We ran r2SCAN+rVV10 on the 121Sb Mössbauer spectrum of BaZnSb2 (I4/mmm) and found that its mean isomer shift against InSb is -0.28 mm/s. When the Mössbauer hyperfine parameters of 121Sb in barium nickel platinum antimonide Ba<sub>2</sub>NiPt<sub>3</sub>Sb<sub>4</sub> (P-4m2, no. 115) is calculated with r²SCAN, the mean isomer shift against InSb is 0.45 mm/s. We ran r2SCAN+rVV10 on the Mössbauer hyperfine parameters of 121Sb in AuSb<sub>2</sub>S<sub>2</sub> (P2<sub>1</sub>/m, no. 11) and found that its mean isomer shift against InSb is -4.42 mm/s. When the Mössbauer hyperfine parameters of 121Sb in lanthanum copper antimonide La<sub>4</sub>Cu<sub>5</sub>Sb<sub>8</sub> (P4mm, no. 99) is calculated with r²SCAN, the mean isomer shift against InSb is 0.21 mm/s. We ran r²SCAN on the Mössbauer hyperfine parameters of 121Sb in MnSb<sub>3</sub>(PO<sub>4</sub>)<sub>6</sub> (P1, no. 1) and found that its mean isomer shift against InSb is 10.02 mm/s. When the Mössbauer hyperfine parameters of 121Sb in Sr<sub>5</sub>Cd<sub>2</sub>Sb<sub>5</sub>F (Cmcm, no. 63) is calculated with r2SCAN+rVV10, the mean isomer shift against InSb is 0.86 mm/s. We ran r²SCAN on the Mössbauer hyperfine parameters of 121Sb in strontium iridium gold antimonide Sr<sub>2</sub>Ir<sub>3</sub>AuSb<sub>4</sub> (P-4m2, no. 115) and found that its mean isomer shift against InSb is 1.67 mm/s. When the 121Sb Mössbauer spectrum of Ba2MgIn2Sb4 (C2/m) is calculated with r2SCAN+rVV10, the mean isomer shift against InSb is -0.27 mm/s.